Simulation summary

Crystal	Case	Theory	Remark	Result
anatase TiO2 with 1 Nd for Ti and 1 F for O in 16 formula units	lowest arrangement found, stress-free, space group P1, the ideal anatase cell's axes a ≤ b	DFT (LDA)	the same calculation in r2SCAN+rVV10 missed its lab check; the cell is polar, so this may be a frozen ferroelectric's response	ω_soft (E ∥ a) 260 cm-1; soft-mode wavenumber along b 85 cm-1; soft phonon frequency for polarization along c 321 cm-1; fraction of the a-axis ionic permittivity due to the soft mode 0.43; soft-mode dielectric strength normalised to the sum over all polar phonons (E ∥ b) 0.15; relative weight of the soft mode in the phonon part of the permittivity (E ∥ c) 0.17
perovskite BaZrO3 supercell of 8 formula units with 1 Zr vacancy and 2 O vacancies	unstressed, most stable arrangement identified, Pm space group, pseudo-cubic notation with a ≤ b ≤ c	r2SCAN+rVV10	this method missed its lab check; the cell is polar, so this may be a frozen ferroelectric's response	ω_soft (E ∥ a) 62 cm-1; soft-mode wavenumber along b 53 cm-1; soft phonon frequency for polarization along c 141 cm-1; fraction of the a-axis ionic permittivity due to the soft mode 0.22; soft-mode dielectric strength normalised to the sum over all polar phonons (E ∥ b) 0.13; relative weight of the soft mode in the phonon part of the permittivity (E ∥ c) 0.15
perovskite CaTiO3 with 1 La for Ca and 1 Li for Ca in 8 formula units	lowest arrangement found, stress-free, space group Pm, pseudocubic axes a ≤ b ≤ c	DFT-PBEsol	the same calculation in r2SCAN+rVV10 missed its lab check; the perovskite cell's tilts and polarity may come from its cation order; the cell is polar, so this may be a frozen ferroelectric's response	ω_soft (E ∥ a) 93 cm-1; soft-mode wavenumber along b 88 cm-1; soft phonon frequency for polarization along c 213 cm-1; fraction of the a-axis ionic permittivity due to the soft mode 0.32; soft-mode dielectric strength normalised to the sum over all polar phonons (E ∥ b) 0.14; relative weight of the soft mode in the phonon part of the permittivity (E ∥ c) 0.13
rutile TiO2 with 4 Zn for Ti and 8 Sb for Ti in 12 formula units	lowest arrangement found, stress-free, space group P42/mnm, the ideal rutile cell's axes a ≤ b	DFT-PBEsol	the same calculation in r2SCAN+rVV10 missed its lab check; undoped rutile TiO2 comes out much too soft	ω_soft (E ∥ a) 170 cm-1; soft-mode wavenumber along b 170 cm-1; soft phonon frequency for polarization along c 440 cm-1
(Sr, Zr) co-substituted perovskite CaTiO3 (1 Sr on Ca sites and 1 Zr on Ti sites per 8 formula units)	one special quasirandom structure, stress-free, space group P1, pseudo-cubic axes ordered a ≤ b ≤ c	r2SCAN+rVV10	this method missed its lab check; the perovskite cell's tilts and polarity may come from its cation order; the cell is polar, so this may be a frozen ferroelectric's response	ω_soft (E ∥ a) 78 cm-1; soft-mode wavenumber along b 85 cm-1; soft phonon frequency for polarization along c 109 cm-1; fraction of the a-axis ionic permittivity due to the soft mode 0.24; soft-mode dielectric strength normalised to the sum over all polar phonons (E ∥ b) 0.33; relative weight of the soft mode in the phonon part of the permittivity (E ∥ c) 0.12
Zn-doped rock-salt MgO (2 Zn replacing Mg in 16 formula units)	one quasi-random cell, stress-free, space group Fmmm, pseudocubic axes a ≤ b ≤ c	DFT-PBEsol	the same calculation in r2SCAN+rVV10 missed its lab check	ω_soft (E ∥ a) 372 cm-1; soft-mode wavenumber along b 369 cm-1; soft phonon frequency for polarization along c 369 cm-1; fraction of the a-axis ionic permittivity due to the soft mode 0.29; soft-mode dielectric strength normalised to the sum over all polar phonons (E ∥ b) 0.15; relative weight of the soft mode in the phonon part of the permittivity (E ∥ c) 0.15
SrZrO3 perovskite with 1 Zr on Sr sites and 1 strontium vacancy per 8 f.u.	lowest-energy ordering among those sampled, stress-free, SG Pmm2, pseudocubic lattice parameters ordered a ≤ b ≤ c	DFT-PBEsol	the same calculation in r2SCAN+rVV10 missed its lab check; the cell is polar, so this may be a frozen ferroelectric's response	ω_soft (E ∥ a) 39 cm-1; soft-mode wavenumber along b 73 cm-1; soft phonon frequency for polarization along c 194 cm-1; fraction of the a-axis ionic permittivity due to the soft mode 0.50; soft-mode dielectric strength normalised to the sum over all polar phonons (E ∥ b) 0.14; relative weight of the soft mode in the phonon part of the permittivity (E ∥ c) 0.29
(Nb, N) co-substituted perovskite BaTiO3 (1 Nb on Ti sites and 1 N on O sites per 8 formula units)	most favorable arrangement found, cell and ions relaxed, space group Cm (No. 8), referred to pseudo-cubic axes a ≤ b ≤ c	r2SCAN+rVV10	this method missed its lab check; the cell is polar, so this may be a frozen ferroelectric's response	ω_soft (E ∥ a) 167 cm-1; soft-mode wavenumber along b 167 cm-1; soft phonon frequency for polarization along c 167 cm-1; fraction of the a-axis ionic permittivity due to the soft mode 0.26; soft-mode dielectric strength normalised to the sum over all polar phonons (E ∥ b) 0.26; relative weight of the soft mode in the phonon part of the permittivity (E ∥ c) 0.22
perovskite compound KNbO3	(111)-oriented film, 0% biaxial strain, Cm, a_pc ≤ b_pc ≤ c_pc	DFT-PBEsol	the same calculation in r2SCAN+rVV10 missed its lab check; functionals give different space groups; the cell is polar, so this may be a frozen ferroelectric's response; r2SCAN+rVV10 missed a lab check of how strain shifts anatase's soft mode	ω_soft (E ∥ a) 192 cm-1; soft-mode wavenumber along b 192 cm-1; soft phonon frequency for polarization along c 192 cm-1; fraction of the a-axis ionic permittivity due to the soft mode 0.85; soft-mode dielectric strength normalised to the sum over all polar phonons (E ∥ b) 0.10; relative weight of the soft mode in the phonon part of the permittivity (E ∥ c) 0.10
anatase TiO2 with 1 Nd for Ti and 1 interstitial H in 16 formula units	lowest arrangement found, stress-free, space group Pm, the ideal anatase cell's axes a ≤ b	r2SCAN+rVV10	this method missed its lab check	ω_soft (E ∥ a) 256 cm-1; soft-mode wavenumber along b 247 cm-1; soft phonon frequency for polarization along c 284 cm-1; fraction of the a-axis ionic permittivity due to the soft mode 0.16; soft-mode dielectric strength normalised to the sum over all polar phonons (E ∥ b) 0.42; relative weight of the soft mode in the phonon part of the permittivity (E ∥ c) 0.11
8-formula-unit SrTiO3 perovskite supercell with 6 Pb substituted for Sr	one quasi-random supercell, stress: none, space group: P4mm, pseudocubic axes: a ≤ b ≤ c	r2SCAN+rVV10	this method missed its lab check; the cell is polar, so this may be a frozen ferroelectric's response; omits the quantum motion that keeps real SrTiO3 non-polar	ω_soft (E ∥ a) 69 cm-1; soft-mode wavenumber along b 69 cm-1; soft phonon frequency for polarization along c 144 cm-1; fraction of the a-axis ionic permittivity due to the soft mode 0.39; soft-mode dielectric strength normalised to the sum over all polar phonons (E ∥ b) 0.39; relative weight of the soft mode in the phonon part of the permittivity (E ∥ c) 0.55
CaTiO3 perovskite, 1 Ca replaced by K and 1 Ti replaced by Ta, 8 formula units	one special quasirandom structure, stress-free, space group P1, pseudo-cubic axes ordered a ≤ b ≤ c	DFT-PBEsol	the same calculation in r2SCAN+rVV10 missed its lab check; the perovskite cell's tilts and polarity may come from its cation order; the cell is polar, so this may be a frozen ferroelectric's response	ω_soft (E ∥ a) 68 cm-1; soft-mode wavenumber along b 84 cm-1; soft phonon frequency for polarization along c 192 cm-1; fraction of the a-axis ionic permittivity due to the soft mode 0.51; soft-mode dielectric strength normalised to the sum over all polar phonons (E ∥ b) 0.14; relative weight of the soft mode in the phonon part of the permittivity (E ∥ c) 0.11
a (100) superlattice of rutile TiO2 and ZrO2	7 and 1 cation planes in turn, stress-free, space group P2, the ideal rutile cell's axes	r2SCAN+rVV10	this method missed its lab check; the rutile cell can't hold a distortion that may lower it; functionals disagree on whether it's polar; the cell is polar, so this may be a frozen ferroelectric's response; undoped rutile TiO2 comes out much too soft	ω_soft (E ∥ a) 131 cm-1; soft-mode wavenumber along b 115 cm-1; soft phonon frequency for polarization along c 31 cm-1; fraction of the a-axis ionic permittivity due to the soft mode 0.74; soft-mode dielectric strength normalised to the sum over all polar phonons (E ∥ b) 0.89; relative weight of the soft mode in the phonon part of the permittivity (E ∥ c) 0.85
(La, V) co-doped rutile TiO2 with 1 La and 1 V on Ti sites in 16 formula units	most stable ordering identified (P1), optimized at zero stress, undistorted rutile axes labeled so that a ≤ b	r2SCAN+rVV10	this method missed its lab check; the rutile cell is partly reconstructed; the rutile cell can't hold a distortion that may lower it; the cell is polar, so this may be a frozen ferroelectric's response; undoped rutile TiO2 comes out much too soft	ω_soft (E ∥ a) 72 cm-1; soft-mode wavenumber along b 148 cm-1; soft phonon frequency for polarization along c 88 cm-1; fraction of the a-axis ionic permittivity due to the soft mode 0.16; soft-mode dielectric strength normalised to the sum over all polar phonons (E ∥ b) 0.39; relative weight of the soft mode in the phonon part of the permittivity (E ∥ c) 0.22
Ruddlesden-Popper Sr3Zr2O7	(001) film at 0% biaxial strain, space group Cmc21, the ideal Ruddlesden-Popper cell's axes a ≤ b	r2SCAN+rVV10	this method missed its lab check; r2SCAN+rVV10 missed a lab check of how strain shifts anatase's soft mode	ω_soft (E ∥ a) 95 cm-1; soft-mode wavenumber along b 95 cm-1; fraction of the a-axis ionic permittivity due to the soft mode 0.12; soft-mode dielectric strength normalised to the sum over all polar phonons (E ∥ b) 0.12
TiO2 (anatase) with mixed substitutional and interstitial Zn doping (1 in place of Ti and 1 interstitial per 16 f.u.)	most stable configuration found, fully relaxed, Pm symmetry, ideal anatase axes, a ≤ b	DFT-PBEsol	the same calculation in r2SCAN+rVV10 missed its lab check; functionals give different space groups; the cell is polar, so this may be a frozen ferroelectric's response	ω_soft (E ∥ a) 47 cm-1; soft-mode wavenumber along b 63 cm-1; soft phonon frequency for polarization along c 312 cm-1; fraction of the a-axis ionic permittivity due to the soft mode 0.43; soft-mode dielectric strength normalised to the sum over all polar phonons (E ∥ b) 0.13; relative weight of the soft mode in the phonon part of the permittivity (E ∥ c) 0.23
perovskite SrZrO3 with 1 W for Zr and 1 Sr vacancy in 8 formula units	lowest arrangement found, stress-free, space group P1, pseudocubic axes a ≤ b ≤ c	r2SCAN+rVV10	this method missed its lab check; the cell is polar, so this may be a frozen ferroelectric's response	ω_soft (E ∥ a) 78 cm-1; soft-mode wavenumber along b 94 cm-1; soft phonon frequency for polarization along c 154 cm-1; fraction of the a-axis ionic permittivity due to the soft mode 0.15; soft-mode dielectric strength normalised to the sum over all polar phonons (E ∥ b) 0.09; relative weight of the soft mode in the phonon part of the permittivity (E ∥ c) 0.10